Simulation summary

Na2InCrF8 (Cmmm, No. 65) by r²SCAN+U => magnetisation 0.22 T
Fe7Al2 (P-3m1, No. 164) by r²SCAN => magnetisation 1.85 T, spin polarisation at Fermi level -42 %
Ba3Ir (P6_3/mcm, No. 193) by r²SCAN+rVV10 => magnetisation 0.016 T, spin polarisation at Fermi level -2 %
Rb2USb3O12 (R-3m) by r²SCAN => magnetisation 0.040 T, spin polarisation at Fermi level -91 %
Rh2Pt9Au (P4/mmm, No. 123) by r²SCAN => magnetisation 0.42 T, spin polarisation at Fermi level -33 %
C16H14Br2CuN2O4 (C2/c, No. 15) by r²SCAN+rVV10 => magnetisation 0.029 T
LaCrF7 (P21/c) by r²SCAN+U => magnetisation 0.17 T
Ba2CuMgMn2F14 (P-1) by r²SCAN+U => magnetisation 0.31 T
Na4InNp3S8 (R-3m, No. 166) by r²SCAN => magnetisation 0.37 T, spin polarisation at Fermi level 82 %
Fe7Al4Ge6 (Im-3m) by r²SCAN => magnetisation 0.49 T, spin polarisation at Fermi level -72 %
Ni3Rh2Pt4 (C2/m, No. 12) by r²SCAN => magnetisation 0.55 T, spin polarisation at Fermi level -28 %
Tl2NpO2Cl4 (C2/m) by r²SCAN+rVV10 => magnetisation 0.053 T